First-principles data

compound, space group, system, theory, remark, result
trigonal titanium tantalum aluminum carbide (Ti₃Ta₃Al₂C₄), "P3̄m1, #164", "Nb(Ta) (6-fold site), substitution level 1/12", PBEsol, -, density of states within about 0.4 eV of the Fermi level 0.308 states/eV per atom
Cu, Fm-3m, -, PBE, -, density of states within about 0.4 eV of the Fermi level 0.295 states/eV per atom
hexagonal intermetallic ScCd₃, "P6₃/mmc, #194", "Cd(Sc)⁰, 24 atoms per supercell", PBEsol, -, density of states within about 0.4 eV of the Fermi level 0.537 states/eV per atom
CaPtGa, Pnma, -, r²SCAN+rVV10+SOC, -, density of states within about 0.4 eV of the Fermi level 0.502 states/eV per atom
rhombohedral Co₃Ge₂SeS, "R3m, #160", -, WC, -, density of states within about 0.4 eV of the Fermi level 0.690 states/eV per atom
tetragonal Si₃CGe₂, "I4̄m2, #119", "Si(Ge)⁰, 30 atoms per supercell", PBEsol, -, density of states within about 0.4 eV of the Fermi level 0.079 states/eV per atom
tetragonal barium iron niobium oxide (Ba₂FeNbO₆), "P4/mmm, #123", "Cl(O) (next to 1 Fe and 1 Nb), Cl doping level: 16.7%", PBEsol, not the ground state, density of states within about 0.4 eV of the Fermi level 0.252 states/eV per atom; spin polarisation near the Fermi level -57.97 %; net spin moment of the cell 3.397 μB; largest spin moment on one atom 3.085 μB
rhombohedral hafnium zirconium carbide (Hf₂Zr₂C₃), "R3m, #160", "V(C)⁰ (site 2 of 3), 28 atoms per supercell", PBEsol, -, density of states within about 0.4 eV of the Fermi level 0.441 states/eV per atom